{"formula": "orthorhombic Fe2Pd4CuPt", "sg": "Cmmm, orthorhombic", "case": "at 4 GPa", "xc": "EAM (force field)", "minimum optical phonon frequency ω_min at the Γ point (imaginary modes negative) [cm-1]": 59.53}
{"formula": "tetragonal MgSc2Ru", "sg": "P4/mmm, tetragonal", "case": "constrained to the MgSc2Zr lattice", "xc": "MACE-MPA-0 (machine-learned potential)", "minimum optical phonon frequency ω_min at the Γ point (imaginary modes negative) [cm-1]": 93.78}
{"formula": "tetragonal zinc selenogallate", "sg": "P-42m, tetragonal", "xc": "AM05", "minimum optical phonon frequency ω_min at the Γ point (imaginary modes negative) [cm-1]": 69.40}
{"formula": "tetragonal Y3Ir2Cu", "sg": "P4/mmm, tetragonal", "xc": "MACE-MPA-0 (machine-learned potential)", "minimum optical phonon frequency ω_min at the Γ point (imaginary modes negative) [cm-1]": 60.05}
{"formula": "cubic TiRh2In", "sg": "Fm-3m, cubic", "case": "constrained to the MgRh2In lattice", "xc": "DFT-r2SCAN", "minimum optical phonon frequency ω_min at the Γ point (imaginary modes negative) [cm-1]": 142.2}
{"formula": "hexagonal YGe2", "sg": "P6/mmm, hexagonal", "case": "constrained to the YSi2 lattice", "xc": "DFT-r2SCAN", "minimum optical phonon frequency ω_min at the Γ point (imaginary modes negative) [cm-1]": -87.07}
{"formula": "tetragonal CaCuGaAl2", "sg": "I4mm, tetragonal", "xc": "DFT-HSE06", "minimum optical phonon frequency ω_min at the Γ point (imaginary modes negative) [cm-1]": 131.4}
{"formula": "orthorhombic Na2CdCl4", "sg": "Cmmm, orthorhombic", "xc": "PBEsol+D3(BJ)", "minimum optical phonon frequency ω_min at the Γ point (imaginary modes negative) [cm-1]": 61.62, "orientationally averaged electronic relative permittivity εr,∞": 2.895, "long-wavelength index of refraction (isotropic average)": 1.702}
{"formula": "tetragonal Sc2NiTl", "sg": "P4/mmm, tetragonal", "xc": "MACE-MPA-0 (machine-learned potential)", "minimum optical phonon frequency ω_min at the Γ point (imaginary modes negative) [cm-1]": 69.20}
{"formula": "stannite copper zinc tin sulphide", "xc": "N12", "minimum optical phonon frequency ω_min at the Γ point (imaginary modes negative) [cm-1]": 79.08}
{"formula": "tetragonal RbLiCdTe2", "sg": "I-4m2, tetragonal", "xc": "DFT-PBEsol", "minimum optical phonon frequency ω_min at the Γ point (imaginary modes negative) [cm-1]": 51.48, "orientationally averaged electronic relative permittivity εr,∞": 6.182, "long-wavelength index of refraction (isotropic average)": 2.486}
{"formula": "tetragonal Al2SnSe", "sg": "I-42d, tetragonal", "case": "biaxially strained by +3% in the (110) plane", "xc": "r²SCAN+D3(BJ)-ATM", "minimum optical phonon frequency ω_min at the Γ point (imaginary modes negative) [cm-1]": 74.01}
{"formula": "trigonal Zn2Al7", "sg": "P-31m, trigonal", "xc": "DFT-PBEsol", "minimum optical phonon frequency ω_min at the Γ point (imaginary modes negative) [cm-1]": 98.02, "c-axis electron-phonon resistivity at room temperature [μΩ-cm]": 3.847, "electron mean free path at room temperature [nm]": 15.88}
{"formula": "rhombohedral Ge2Sn3", "sg": "R3m, rhombohedral", "case": "+4.5% biaxial strain parallel to (0001), zero out-of-plane strain", "xc": "PET-OMAD-S (machine-learned potential)", "minimum optical phonon frequency ω_min at the Γ point (imaginary modes negative) [cm-1]": 28.13}
{"formula": "tetragonal magnesium monoxide", "sg": "P4_2/mnm, tetragonal", "xc": "DFT-r2SCAN", "minimum optical phonon frequency ω_min at the Γ point (imaginary modes negative) [cm-1]": 108.9, "orientationally averaged electronic relative permittivity εr,∞": 2.760, "long-wavelength index of refraction (isotropic average)": 1.661, "birefringence n∥ − n⊥ relative to the optic axis": -0.014, "experiment": "MgO (Fm-3m): refractive index = 1.7 (at 2200 nm, 298 K); MgO (NaCl type, Fm-3m): electronic permittivity = 2.95 (infrared reflectivity oscillator fit)"}
{"formula": "orthorhombic Ge4SnTe5", "sg": "Immm, orthorhombic", "xc": "DFT-r2SCAN", "minimum optical phonon frequency ω_min at the Γ point (imaginary modes negative) [cm-1]": -103.7}
{"formula": "orthorhombic Mo2RhPt", "sg": "Pmmm, orthorhombic", "xc": "DFT-r2SCAN", "minimum optical phonon frequency ω_min at the Γ point (imaginary modes negative) [cm-1]": 113.0}
{"formula": "tetragonal BaZn2GaGe", "sg": "I-4m2, tetragonal", "xc": "DFT-PBEsol", "minimum optical phonon frequency ω_min at the Γ point (imaginary modes negative) [cm-1]": 65.78, "phonon contribution to the basal-plane electrical resistivity at room temperature [μΩ-cm]": 22.80, "c-axis electron-phonon resistivity at room temperature [μΩ-cm]": 52.44, "electron-phonon coupling constant λ": 0.666, "electron mean free path at room temperature [nm]": 5.116}
{"formula": "tetragonal ScIn2Al", "sg": "I-4m2, tetragonal", "xc": "DFT-PBEsol", "minimum optical phonon frequency ω_min at the Γ point (imaginary modes negative) [cm-1]": 82.54}
{"formula": "cubic Ta3W", "sg": "Fm-3m, cubic", "case": "constrained to the V3W lattice", "xc": "DFT (LDA)", "minimum optical phonon frequency ω_min at the Γ point (imaginary modes negative) [cm-1]": 223.2}
{"formula": "tetragonal Cu2CdTiS4", "sg": "I-42m, tetragonal", "xc": "N12", "minimum optical phonon frequency ω_min at the Γ point (imaginary modes negative) [cm-1]": 65.42}
{"formula": "orthorhombic Ta3WCo2", "sg": "Fmm2, orthorhombic", "case": "biaxially strained by +0.75% in the (001) plane", "xc": "MACE-MPA-0 (machine-learned potential)", "minimum optical phonon frequency ω_min at the Γ point (imaginary modes negative) [cm-1]": 80.86}
{"formula": "L12 ZnPt3", "sg": "Pm-3m", "xc": "DFT-PBEsol", "minimum optical phonon frequency ω_min at the Γ point (imaginary modes negative) [cm-1]": 111.5}
{"formula": "trigonal Mo2RuAl9", "sg": "P312, trigonal", "xc": "DFT-PBEsol", "minimum optical phonon frequency ω_min at the Γ point (imaginary modes negative) [cm-1]": 117.1, "phonon contribution to the basal-plane electrical resistivity at room temperature [μΩ-cm]": 57.10, "c-axis electron-phonon resistivity at room temperature [μΩ-cm]": 63.65, "electron-phonon coupling constant λ": 0.651, "electron mean free path at room temperature [nm]": 4.091}
{"formula": "orthorhombic BaSr2S3", "sg": "Immm, orthorhombic", "xc": "N12", "minimum optical phonon frequency ω_min at the Γ point (imaginary modes negative) [cm-1]": 85.17}
{"formula": "tetragonal SrGeSSe", "sg": "P4/mmm, tetragonal", "xc": "DFT-PBEsol", "minimum optical phonon frequency ω_min at the Γ point (imaginary modes negative) [cm-1]": -180.9}
{"formula": "orthorhombic FrK3F4", "sg": "Cmmm, orthorhombic", "xc": "PET-MAD-S 1.6 (machine-learned potential)", "minimum optical phonon frequency ω_min at the Γ point (imaginary modes negative) [cm-1]": 46.39}
{"formula": "MgCdZn2S4", "sg": "I-42m", "xc": "DFT-r2SCAN", "minimum optical phonon frequency ω_min at the Γ point (imaginary modes negative) [cm-1]": 76.58, "orientationally averaged electronic relative permittivity εr,∞": 4.973, "long-wavelength index of refraction (isotropic average)": 2.230, "birefringence n∥ − n⊥ relative to the optic axis": -0.005}
{"formula": "Y3PS2", "sg": "Immm", "xc": "SevenNet-l3i5 (machine-learned potential)", "minimum optical phonon frequency ω_min at the Γ point (imaginary modes negative) [cm-1]": 93.58}
{"formula": "hexagonal Ti4C2GeCd", "sg": "P-6m2, hexagonal", "xc": "DFT-PBEsol", "minimum optical phonon frequency ω_min at the Γ point (imaginary modes negative) [cm-1]": 75.30, "phonon contribution to the basal-plane electrical resistivity at room temperature [μΩ-cm]": 13.60, "c-axis electron-phonon resistivity at room temperature [μΩ-cm]": 61.70, "electron-phonon coupling constant λ": 0.225, "electron mean free path at room temperature [nm]": 9.674}
{"formula": "rhombohedral Y3AlN4", "sg": "R3m, rhombohedral", "xc": "DFT-PBEsol", "minimum optical phonon frequency ω_min at the Γ point (imaginary modes negative) [cm-1]": 47.62, "orientationally averaged electronic relative permittivity εr,∞": 6.747, "long-wavelength index of refraction (isotropic average)": 2.598, "birefringence n∥ − n⊥ relative to the optic axis": -0.146}
{"formula": "L12 VPd3", "case": "biaxially strained by +1.6% in the (111) plane", "xc": "SevenNet-0 (machine-learned potential)", "remark": "not the ground state", "minimum optical phonon frequency ω_min at the Γ point (imaginary modes negative) [cm-1]": -42.10}